First-principles data

crystal  symmetry  case  functional  remark  highest-frequency Γ mode without LO–TO splitting [cm-1]
PbCdSn2Se4  Pmmm  +2.25% shear strain between [100] and [010]  DFT (LDA)  without LO-TO splitting  148